Relaxed structures from a DFT study of iPr-dad adsorbed on Al-terminated NiAl(100)

They can include metastable forms and reference structures, such as a clean host or a free molecule. Learned potentials proposed many of the starting structures, and made any amorphous part.

A slab (Al72C8H16N2Ni54), relaxed in rev-vdW-DF2 with the first 72 atoms held:
152
Lattice="12.2214 0 0 0 12.2214 0 0 0 27.5" pbc="T T F"
Al 2.037 0 6
Al 6.111 0 6
Al 10.184 0 6
Al 0 2.037 6
Al 4.074 2.037 6
Al 8.148 2.037 6
Al 2.037 4.074 6
Al 6.111 4.074 6
Al 10.184 4.074 6
Al 0 6.111 6
Al 4.074 6.111 6
Al 8.148 6.111 6
Al 2.037 8.148 6
Al 6.111 8.148 6
Al 10.184 8.148 6
Al 0 10.184 6
Al 4.074 10.184 6
Al 8.148 10.184 6
Ni 0 0 7.44
Ni 4.074 0 7.44
Ni 8.148 0 7.44
Ni 2.037 2.037 7.44
Ni 6.111 2.037 7.44
Ni 10.184 2.037 7.44
Ni 0 4.074 7.44
Ni 4.074 4.074 7.44
Ni 8.148 4.074 7.44
Ni 2.037 6.111 7.44
Ni 6.111 6.111 7.44
Ni 10.184 6.111 7.44
Ni 0 8.148 7.44
Ni 4.074 8.148 7.44
Ni 8.148 8.148 7.44
Ni 2.037 10.184 7.44
Ni 6.111 10.184 7.44
Ni 10.184 10.184 7.44
Al 2.037 0 8.881
Al 6.111 0 8.881
Al 10.184 0 8.881
Al 0 2.037 8.881
Al 4.074 2.037 8.881
Al 8.148 2.037 8.881
Al 2.037 4.074 8.881
Al 6.111 4.074 8.881
Al 10.184 4.074 8.881
Al 0 6.111 8.881
Al 4.074 6.111 8.881
Al 8.148 6.111 8.881
Al 2.037 8.148 8.881
Al 6.111 8.148 8.881
Al 10.184 8.148 8.881
Al 0 10.184 8.881
Al 4.074 10.184 8.881
Al 8.148 10.184 8.881
Ni 0 0 10.321
Ni 4.074 0 10.321
Ni 8.148 0 10.321
Ni 2.037 2.037 10.321
Ni 6.111 2.037 10.321
Ni 10.184 2.037 10.321
Ni 0 4.074 10.321
Ni 4.074 4.074 10.321
Ni 8.148 4.074 10.321
Ni 2.037 6.111 10.321
Ni 6.111 6.111 10.321
Ni 10.184 6.111 10.321
Ni 0 8.148 10.321
Ni 4.074 8.148 10.321
Ni 8.148 8.148 10.321
Ni 2.037 10.184 10.321
Ni 6.111 10.184 10.321
Ni 10.184 10.184 10.321
Al 10.189 0.042 11.767
Al 0.002 2.016 11.783
Al 4.073 2.03 11.759
Al 8.152 2.035 11.777
Al 2.054 4.061 11.75
Al 6.108 4.074 11.757
Al 10.187 4.072 11.777
Al 0.005 6.111 11.759
Al 4.087 6.106 11.759
Al 8.153 6.128 11.778
Al 10.18 8.148 11.756
Al 2.042 8.165 11.786
Al 6.109 8.157 11.792
Al 0.016 10.19 11.779
Al 4.058 10.18 11.81
Al 8.106 10.19 11.771
Al 2.024 12.192 11.811
Al 6.113 12.206 11.795
Ni 10.145 10.243 13.103
Ni 2.073 2.042 13.193
Ni 6.081 2.051 13.177
Ni 0.03 4.079 13.19
Ni 8.141 4.107 13.216
Ni 2.08 6.069 13.169
Ni 6.107 6.08 13.207
Ni 12.212 8.151 13.208
Ni 10.19 2.056 13.312
Ni 4.082 4.067 13.281
Ni 10.209 6.112 13.273
Ni 4.063 8.123 13.251
Ni 8.165 8.184 13.282
Ni 4.076 12.217 13.256
Ni 8.18 12.2 13.308
Ni 6.112 10.18 13.373
Ni 12.191 12.159 13.367
Ni 1.935 10.164 13.451
Al 4.083 2.021 14.641
Al 0.063 2.073 14.59
Al 8.086 2.075 14.573
Al 2.038 4.065 14.625
Al 6.127 4.067 14.631
Al 10.201 4.099 14.629
Al 0.062 6.09 14.593
Al 4.08 6.103 14.635
Al 8.131 6.122 14.634
Al 2.008 8.058 14.632
Al 6.109 8.09 14.637
Al 10.202 8.129 14.57
Al 4.048 10.167 14.64
Al 2.031 0.043 14.666
Al 6.125 0.044 14.65
Al 10.194 0.077 14.688
Al 12.003 10.105 14.689
Al 8.209 10.171 14.676
N 10.7 9.262 16.116
C 9.387 9.89 16.5
N 9.972 0.024 16.647
H 10.194 2.078 16.771
H 0.037 8.098 16.822
H 8.803 9.17 17.09
C 9.397 11.179 17.151
C 11.413 8.645 17.289
H 10.097 6.9 17.363
C 10.076 1.247 17.489
H 0.008 0.99 17.718
H 7.917 1.484 17.715
H 0.381 10.435 17.674
C 10.58 7.614 18.05
H 8.816 11.284 18.079
C 12.002 9.694 18.226
C 11.344 1.19 18.341
C 8.832 1.538 18.327
H 8.909 2.558 18.729
H 11.238 7.038 18.718
H 9.802 8.081 18.672
H 11.495 2.154 18.849
H 11.211 10.23 18.774
H 0.434 9.211 18.969
H 11.27 0.402 19.107
H 8.726 0.856 19.184

A slab (Al72C8H16N2Ni54), relaxed in rev-vdW-DF2 with the first 72 atoms held:
152
Lattice="12.2214 0 0 0 12.2214 0 0 0 27.5" pbc="T T F"
Al 2.037 0 6
Al 6.111 0 6
Al 10.184 0 6
Al 0 2.037 6
Al 4.074 2.037 6
Al 8.148 2.037 6
Al 2.037 4.074 6
Al 6.111 4.074 6
Al 10.184 4.074 6
Al 0 6.111 6
Al 4.074 6.111 6
Al 8.148 6.111 6
Al 2.037 8.148 6
Al 6.111 8.148 6
Al 10.184 8.148 6
Al 0 10.184 6
Al 4.074 10.184 6
Al 8.148 10.184 6
Ni 0 0 7.44
Ni 4.074 0 7.44
Ni 8.148 0 7.44
Ni 2.037 2.037 7.44
Ni 6.111 2.037 7.44
Ni 10.184 2.037 7.44
Ni 0 4.074 7.44
Ni 4.074 4.074 7.44
Ni 8.148 4.074 7.44
Ni 2.037 6.111 7.44
Ni 6.111 6.111 7.44
Ni 10.184 6.111 7.44
Ni 0 8.148 7.44
Ni 4.074 8.148 7.44
Ni 8.148 8.148 7.44
Ni 2.037 10.184 7.44
Ni 6.111 10.184 7.44
Ni 10.184 10.184 7.44
Al 2.037 0 8.881
Al 6.111 0 8.881
Al 10.184 0 8.881
Al 0 2.037 8.881
Al 4.074 2.037 8.881
Al 8.148 2.037 8.881
Al 2.037 4.074 8.881
Al 6.111 4.074 8.881
Al 10.184 4.074 8.881
Al 0 6.111 8.881
Al 4.074 6.111 8.881
Al 8.148 6.111 8.881
Al 2.037 8.148 8.881
Al 6.111 8.148 8.881
Al 10.184 8.148 8.881
Al 0 10.184 8.881
Al 4.074 10.184 8.881
Al 8.148 10.184 8.881
Ni 0 0 10.321
Ni 4.074 0 10.321
Ni 8.148 0 10.321
Ni 2.037 2.037 10.321
Ni 6.111 2.037 10.321
Ni 10.184 2.037 10.321
Ni 0 4.074 10.321
Ni 4.074 4.074 10.321
Ni 8.148 4.074 10.321
Ni 2.037 6.111 10.321
Ni 6.111 6.111 10.321
Ni 10.184 6.111 10.321
Ni 0 8.148 10.321
Ni 4.074 8.148 10.321
Ni 8.148 8.148 10.321
Ni 2.037 10.184 10.321
Ni 6.111 10.184 10.321
Ni 10.184 10.184 10.321
Al 8.2 2.083 11.719
Al 6.058 12.175 11.719
Al 2.002 0.013 11.831
Al 10.218 0.011 11.771
Al 0.035 2.024 11.831
Al 4.04 2.026 11.771
Al 2.059 4.05 11.797
Al 6.119 4.105 11.761
Al 10.21 4.08 11.793
Al 0.003 6.104 11.757
Al 4.088 6.089 11.784
Al 8.145 6.142 11.8
Al 6.114 8.117 11.8
Al 2.034 8.154 11.757
Al 10.171 8.169 11.784
Al 4.049 10.178 11.793
Al 8.14 10.153 11.761
Al 12.199 10.208 11.797
Ni 8.111 0.028 12.985
Ni 6.147 2.009 12.985
Ni 2.035 6.121 13.191
Ni 10.21 6.163 13.226
Ni 0.002 8.137 13.191
Ni 4.048 8.096 13.226
Ni 4.028 0.012 13.332
Ni 10.23 2.026 13.332
Ni 4.139 4.021 13.281
Ni 0.065 4.092 13.264
Ni 8.15 4.126 13.255
Ni 6.109 10.132 13.255
Ni 1.972 10.167 13.264
Ni 10.12 10.238 13.281
Ni 2.16 2.056 13.446
Ni 6.103 6.071 13.36
Ni 8.155 8.187 13.36
Ni 12.099 12.202 13.446
Al 8.138 2.079 14.487
Al 6.121 12.179 14.487
Al 10.216 4.121 14.616
Al 0.019 6.133 14.622
Al 2.018 8.126 14.622
Al 4.043 10.137 14.616
Al 9.904 0.021 14.682
Al 4.355 2.016 14.682
Al 0.033 2.078 14.673
Al 6.158 3.975 14.66
Al 2.107 4.129 14.672
Al 4.045 6.077 14.654
Al 8.194 6.117 14.665
Al 6.064 8.142 14.665
Al 10.214 8.181 14.654
Al 12.151 10.129 14.672
Al 8.101 10.284 14.66
Al 2.004 12.18 14.673
N 5.823 2.567 16.096
N 8.436 11.693 16.096
C 7.091 0.24 16.232
C 7.168 1.798 16.233
H 7.678 2.22 17.115
H 4.263 3.486 17.117
H 9.996 10.773 17.116
H 6.581 12.039 17.114
C 5.212 2.986 17.401
C 9.048 11.274 17.401
H 6.295 4.879 17.503
H 7.961 9.383 17.504
H 4.272 1.044 17.734
H 9.99 0.994 17.731
C 6.05 4.021 18.152
C 8.209 10.24 18.153
C 9.392 0.251 18.283
C 4.87 1.788 18.285
H 6.993 3.595 18.528
H 7.268 10.668 18.532
H 8.479 0.745 18.65
H 5.784 1.295 18.65
H 5.487 4.405 19.016
H 8.773 9.855 19.016
H 4.289 2.113 19.161
H 9.975 12.147 19.158

A slab (Al72C8H16N2Ni54), relaxed in rev-vdW-DF2 with the first 72 atoms held:
152
Lattice="12.2214 0 0 0 12.2214 0 0 0 27.5" pbc="T T F"
Al 2.037 0 6
Al 6.111 0 6
Al 10.184 0 6
Al 0 2.037 6
Al 4.074 2.037 6
Al 8.148 2.037 6
Al 2.037 4.074 6
Al 6.111 4.074 6
Al 10.184 4.074 6
Al 0 6.111 6
Al 4.074 6.111 6
Al 8.148 6.111 6
Al 2.037 8.148 6
Al 6.111 8.148 6
Al 10.184 8.148 6
Al 0 10.184 6
Al 4.074 10.184 6
Al 8.148 10.184 6
Ni 0 0 7.44
Ni 4.074 0 7.44
Ni 8.148 0 7.44
Ni 2.037 2.037 7.44
Ni 6.111 2.037 7.44
Ni 10.184 2.037 7.44
Ni 0 4.074 7.44
Ni 4.074 4.074 7.44
Ni 8.148 4.074 7.44
Ni 2.037 6.111 7.44
Ni 6.111 6.111 7.44
Ni 10.184 6.111 7.44
Ni 0 8.148 7.44
Ni 4.074 8.148 7.44
Ni 8.148 8.148 7.44
Ni 2.037 10.184 7.44
Ni 6.111 10.184 7.44
Ni 10.184 10.184 7.44
Al 2.037 0 8.881
Al 6.111 0 8.881
Al 10.184 0 8.881
Al 0 2.037 8.881
Al 4.074 2.037 8.881
Al 8.148 2.037 8.881
Al 2.037 4.074 8.881
Al 6.111 4.074 8.881
Al 10.184 4.074 8.881
Al 0 6.111 8.881
Al 4.074 6.111 8.881
Al 8.148 6.111 8.881
Al 2.037 8.148 8.881
Al 6.111 8.148 8.881
Al 10.184 8.148 8.881
Al 0 10.184 8.881
Al 4.074 10.184 8.881
Al 8.148 10.184 8.881
Ni 0 0 10.321
Ni 4.074 0 10.321
Ni 8.148 0 10.321
Ni 2.037 2.037 10.321
Ni 6.111 2.037 10.321
Ni 10.184 2.037 10.321
Ni 0 4.074 10.321
Ni 4.074 4.074 10.321
Ni 8.148 4.074 10.321
Ni 2.037 6.111 10.321
Ni 6.111 6.111 10.321
Ni 10.184 6.111 10.321
Ni 0 8.148 10.321
Ni 4.074 8.148 10.321
Ni 8.148 8.148 10.321
Ni 2.037 10.184 10.321
Ni 6.111 10.184 10.321
Ni 10.184 10.184 10.321
Al 6.066 4.027 11.716
Al 8.19 6.163 11.723
Al 2.039 0 11.752
Al 10.164 0.019 11.795
Al 4.069 2.022 11.787
Al 8.138 2.003 11.767
Al 12.202 2.049 11.784
Al 2.006 4.08 11.8
Al 10.218 4.082 11.76
Al 0.033 6.106 11.8
Al 4.042 6.108 11.768
Al 2.064 8.132 11.788
Al 6.12 8.18 11.775
Al 10.188 8.17 11.793
Al 4.098 10.159 11.794
Al 8.133 10.213 11.834
Al 12.211 10.187 11.754
Al 6.126 12.181 11.827
Ni 8.124 4.107 12.982
Ni 6.132 6.081 13.001
Ni 1.989 2.014 13.223
Ni 0.05 8.168 13.215
Ni 2.016 10.194 13.179
Ni 0.011 12.216 13.202
Ni 4.052 12.18 13.229
Ni 6.125 1.975 13.326
Ni 10.138 2.093 13.271
Ni 4.015 4.085 13.258
Ni 10.236 6.112 13.257
Ni 4.14 8.078 13.318
Ni 8.136 8.184 13.346
Ni 10.2 10.246 13.261
Ni 8.17 0.115 13.427
Ni 12.186 4.061 13.356
Ni 2.085 6.118 13.373
Ni 6.095 10.042 13.463
Al 6.072 4.071 14.458
Al 8.194 6.086 14.499
Al 4.031 2.009 14.613
Al 2.064 8.184 14.647
Al 10.235 8.176 14.618
Al 4.004 10.148 14.63
Al 0.02 10.196 14.621
Al 2.023 12.206 14.62
Al 10.235 0.068 14.671
Al 12.191 2.006 14.654
Al 8.134 2.306 14.675
Al 2.03 4.024 14.67
Al 10.092 4.109 14.655
Al 4.179 6.062 14.705
Al 0.006 6.155 14.662
Al 6.144 7.85 14.714
Al 8.193 10.219 14.675
Al 6.067 12.178 14.666
N 8.696 3.76 16.096
C 6.363 4.997 16.209
C 7.915 5.093 16.235
N 5.618 6.354 16.159
H 9.631 2.202 17.107
H 5.939 4.452 17.072
H 8.308 5.606 17.132
H 4.376 8.722 17.156
H 6.159 8.813 17.303
C 9.122 3.144 17.397
H 11.006 4.241 17.503
H 3.183 6.515 17.565
C 5.335 6.805 17.569
H 7.194 2.176 17.724
C 5.251 8.321 17.695
H 4.098 5.054 18.02
C 4.066 6.149 18.117
C 10.15 3.989 18.151
H 6.198 6.467 18.173
C 7.928 2.784 18.278
H 9.717 4.928 18.527
H 7.419 3.689 18.644
H 5.149 8.612 18.751
H 10.536 3.427 19.014
H 8.26 2.205 19.153
H 3.924 6.394 19.181

A slab (Al72C8H16N2Ni54), relaxed in rev-vdW-DF2 with the first 72 atoms held:
152
Lattice="12.2214 0 0 0 12.2214 0 0 0 27.5" pbc="T T F"
Al 2.037 0 6
Al 6.111 0 6
Al 10.184 0 6
Al 0 2.037 6
Al 4.074 2.037 6
Al 8.148 2.037 6
Al 2.037 4.074 6
Al 6.111 4.074 6
Al 10.184 4.074 6
Al 0 6.111 6
Al 4.074 6.111 6
Al 8.148 6.111 6
Al 2.037 8.148 6
Al 6.111 8.148 6
Al 10.184 8.148 6
Al 0 10.184 6
Al 4.074 10.184 6
Al 8.148 10.184 6
Ni 0 0 7.44
Ni 4.074 0 7.44
Ni 8.148 0 7.44
Ni 2.037 2.037 7.44
Ni 6.111 2.037 7.44
Ni 10.184 2.037 7.44
Ni 0 4.074 7.44
Ni 4.074 4.074 7.44
Ni 8.148 4.074 7.44
Ni 2.037 6.111 7.44
Ni 6.111 6.111 7.44
Ni 10.184 6.111 7.44
Ni 0 8.148 7.44
Ni 4.074 8.148 7.44
Ni 8.148 8.148 7.44
Ni 2.037 10.184 7.44
Ni 6.111 10.184 7.44
Ni 10.184 10.184 7.44
Al 2.037 0 8.881
Al 6.111 0 8.881
Al 10.184 0 8.881
Al 0 2.037 8.881
Al 4.074 2.037 8.881
Al 8.148 2.037 8.881
Al 2.037 4.074 8.881
Al 6.111 4.074 8.881
Al 10.184 4.074 8.881
Al 0 6.111 8.881
Al 4.074 6.111 8.881
Al 8.148 6.111 8.881
Al 2.037 8.148 8.881
Al 6.111 8.148 8.881
Al 10.184 8.148 8.881
Al 0 10.184 8.881
Al 4.074 10.184 8.881
Al 8.148 10.184 8.881
Ni 0 0 10.321
Ni 4.074 0 10.321
Ni 8.148 0 10.321
Ni 2.037 2.037 10.321
Ni 6.111 2.037 10.321
Ni 10.184 2.037 10.321
Ni 0 4.074 10.321
Ni 4.074 4.074 10.321
Ni 8.148 4.074 10.321
Ni 2.037 6.111 10.321
Ni 6.111 6.111 10.321
Ni 10.184 6.111 10.321
Ni 0 8.148 10.321
Ni 4.074 8.148 10.321
Ni 8.148 8.148 10.321
Ni 2.037 10.184 10.321
Ni 6.111 10.184 10.321
Ni 10.184 10.184 10.321
Al 2.023 0.015 11.749
Al 6.128 0.001 11.78
Al 4.066 2.049 11.756
Al 8.144 2.016 11.807
Al 12.216 2.037 11.758
Al 2.035 4.068 11.756
Al 6.118 4.08 11.786
Al 10.172 4.077 11.79
Al 0 6.115 11.775
Al 4.09 6.119 11.779
Al 8.149 6.073 11.769
Al 2.041 8.147 11.778
Al 6.108 8.146 11.763
Al 10.221 8.157 11.767
Al 4.081 10.186 11.764
Al 8.157 10.201 11.782
Al 12.199 10.187 11.782
Al 10.154 12.206 11.814
Ni 8.192 8.116 13.11
Ni 0.003 0.038 13.189
Ni 4.021 0.046 13.172
Ni 6.083 2.046 13.232
Ni 10.187 2.044 13.242
Ni 0.02 4.042 13.189
Ni 4.044 4.07 13.196
Ni 2.069 6.093 13.215
Ni 2.042 10.207 13.183
Ni 6.136 10.164 13.242
Ni 2.027 2.041 13.285
Ni 6.136 6.143 13.287
Ni 10.164 6.147 13.281
Ni 0.02 8.162 13.302
Ni 4.087 8.162 13.29
Ni 8.137 4.061 13.359
Ni 10.129 10.155 13.384
Ni 8.137 12.096 13.465
Al 4.066 2.05 14.637
Al 8.135 2.002 14.631
Al 12.203 2.043 14.645
Al 2.035 4.087 14.635
Al 6.052 4.076 14.633
Al 10.223 4.092 14.641
Al 0.033 6.057 14.571
Al 4.081 6.086 14.644
Al 8.143 6.152 14.645
Al 2.057 8.156 14.625
Al 6.094 8.171 14.63
Al 0.043 10.25 14.594
Al 4.052 10.243 14.582
Al 2.026 12.215 14.63
Al 6.018 12.215 14.574
Al 10.234 0.007 14.675
Al 10.266 8.145 14.68
Al 8.086 9.944 14.722
N 7.273 8.606 16.187
C 7.891 7.25 16.458
N 10.213 7.91 16.636
H 0.001 8.378 16.823
H 7.175 6.651 17.043
H 6.075 11.149 17.024
C 9.177 7.272 17.127
H 4.668 9.05 17.289
H 7.847 11.078 17.283
C 11.394 8.13 17.511
C 6.827 9.157 17.534
C 6.875 10.677 17.62
H 11.896 6.013 17.667
H 10.867 10.225 17.791
H 5.392 7.532 17.874
C 5.452 8.629 17.941
H 9.3 6.698 18.057
C 11.812 6.9 18.314
H 7.571 8.782 18.258
C 11.138 9.349 18.399
H 6.73 10.991 18.665
H 0.578 7.087 18.761
H 5.22 8.919 18.977
H 12.042 9.596 18.974
H 11.117 6.673 19.137
H 10.318 9.147 19.108
